DFT results

Q: What does DFT-HSE06 give for S substituting for O (5-fold site) in LaFeO3 in Imma (4.17% S) (remark: doubtful: the run may have ended in a false, metastable or unconverged electronic or spin state)?
A: The net magnetic moment of the simulation cell (spin only) is 36 μ_B and the maximum local spin moment is 4.140 μ_B.

Q: What does DFT-HSE06 give for a Ta dopant on a Nb site (Ta_Nb) (next to 6 Mo, 6 Nb and 2 W) in Nb5W2Mo5 in #12 (1 in 15)?
A: The energy of substitution is -0.1 eV.

Q: What does DFT-r2SCAN give for a Pt dopant on a Ni site (Pt_Ni) in WNi3 in #223 (16.7% Pt)?
A: The DOS near EF (about ±0.4 eV) is 0.385 states/eV per atom.

Q: What does DFT-HSE06 give for the (100) face of YTi2Ga2 in #139 (8.0 Å film)?
A: The theoretical E_gap is 0.0 eV.

Q: What does DFT-HSE06 give for a neutral Ta vacancy (site 3 of 4) in TiTa4NbC6 in P3m1 (48-atom cell)?
A: The DOS near EF (about ±0.4 eV) is 0.247 states/eV per atom.

Task: estimate the DFT-HSE06 result for Sr4In2Ga in #166 (remark: doubtful: it includes the strain energy of another functional's geometry).
Answer: heat of formation -0.3 eV per atom

Q: What does PET-OMAD-S (machine-learned potential) give for the (100) face of LaGaAl3 in #107 (4.3 Å film)?
A: The surface formation energy is 0.9 J m-2.

Q: What does DFT-PBEsol give for a La dopant on an Y site (La_Y) in CaYSn2 in #123 (10% La)?
A: The DOS near EF (about ±0.4 eV) is 0.606 states/eV per atom.